wurtzite ZnO (space group P63mc, no. 186), Mg-vacancy pair (MgZn–VO), total magnetic moment 1 μB for q = +1 and 0 μB for q = 0 | DFT (r2SCAN) (remark: one charge is never the lowest (negative U); the pair isn't bound at some charges) | mass-weighted displacement ΔQ between the charge states (+1/0): 5.22 amu^½ Å | largest displacement of an atom between the charge states (+1/0): 0.34 Å